DFT results

Compound; Case; Theory; Remark; Activation barrier from reactants adsorbed at infinite separation [eV]
c-[C(CHCH₃)CHCHCHCH]* + O* → c-[C(CHCH₂)CHCHCHCH]* + OH* on Ni(111); -; rev-vdW-DF2; this method missed its lab check; 1.17
the reaction Rh(C2H4)2(Cp)* + O* → Rh(C2H4)2* + cyclo[CH(O)CHCHCHCH]* on Rh(111); -; r2SCAN+rVV10//rev-vdW-DF2; "the same calculation in rev-vdW-DF2 missed its lab check; the barrier may be too low, as DFT didn't follow the whole path; a lower minimum lies just before the saddle; only an estimate, as no saddle converged; the slab's lower magnetic state isn't used"; 0.47
surface reaction H₂O* + Cl* → HCl* + OH* on the Si-terminated Mo₃Si(110) surface; -; rev-vdW-DF2; this method missed its lab check; 0.64
the reaction HI* + F* → HF* + I* on W(110); -; rev-vdW-DF2; this method missed its lab check; 0.09
surface reaction RhCl₂(ads) + H(ads) → RhCl(ads) + HCl(ads) on Al/Rh-terminated RhAl(110); -; r2SCAN+rVV10//rev-vdW-DF2; "the same calculation in rev-vdW-DF2 missed its lab check; only an estimate, as no saddle converged; the top lies below the separated reactants or products"; 1.90
reaction IrCp(CO)2* + H* → Ir(CO)2* + CpH* on Ir(211); -; optB88-vdW//rev-vdW-DF2; "the same calculation in rev-vdW-DF2 missed its lab check; a pose with a barely broken bond is lower; the saddle is only one stage's, and another may be higher; DFT didn't follow the whole path"; 0.90
reaction MoH2Cp2* + H* → MoH2(Cp)* + CpH* on Mo/N-terminated β-Mo2N(001); -; optB88-vdW//rev-vdW-DF2; "the same calculation in rev-vdW-DF2 missed its lab check; the saddle is only one stage's, and another may be higher; DFT didn't follow the whole path"; 1.45
NH₃* + Cl* → NH₂* + HCl* on Si-terminated RhSi(011) (MnP-type, b < a < c); -; r2SCAN+rVV10//rev-vdW-DF2; "the same calculation in rev-vdW-DF2 missed its lab check; a lower minimum lies just before the saddle"; 1.42
the reaction TaCl5* + AlH3* → AlH3Cl* + TaCl4* on Al-terminated Al3Ta(110); -; r2SCAN+rVV10//rev-vdW-DF2; the same calculation in rev-vdW-DF2 missed its lab check; 0.63
the reaction Me-amd* + HCOOH* → HMe-amd* + HCOO* on Ru(0001); HMe-amd: N,N'-dimethylacetamidine, Me-amd: N,N'-dimethylacetamidinate; r2SCAN+rVV10//rev-vdW-DF2; the same calculation in rev-vdW-DF2 missed its lab check; 0.08
reaction Ni(tmeda)Cl* + AlH3Cl* → NiH(tmeda)Cl* + AlH2Cl* on Al/Ni-terminated NiAl(110); tmeda: tetramethylethylenediamine; rev-vdW-DF2; "this method missed its lab check; the path may rise further; only an estimate, as no saddle converged; further bonds break past the saddle"; 2.33
AlH(CH₃)₂F* + RuF₄* → Ru(CH₃)F₄* + AlH(CH₃)F* on RuAl(100) (Al termination); -; RPBE//rev-vdW-DF2; the barrier may be too low, as DFT didn't follow the whole path; 1.49